{"formula": "MgY2F8", "sg": "C2/m", "xc": "SevenNet-l3i5+D3(BJ) (machine-learned potential)", "formation energy [eV per atom]": -4.01}
{"formula": "Sr3RuO5", "sg": "Immm", "xc": "DFT-PBEsol", "remark": "doubtful", "formation energy [eV per atom]": -2.32}